Within r2SCAN, ScPdAu6 (No. 12) is found to have an optical absorption per unit volume of a small spherical particle in water between 400 and 700 nm of 16 μm²/μm³ and an optical absorption per unit volume of a small spherical particle in water between 700 and 1350 nm of 6.2 μm²/μm³.